Computed values

| Crystal | Symmetry | System | Theory | Remark | Formation energy E_f of the defect with charge +1 for a Fermi level at the top of the valence band [eV] |
|---|---|---|---|---|---|
| YZnPO | R-3m | S atom occupying a P lattice site, in the growth regime where the defect forms most readily | r2SCAN with HSE06 band edges | further charges may be stable | 0.15 |